First-principles data

* VSi in #65: AM05 formation energy -0.4 eV per atom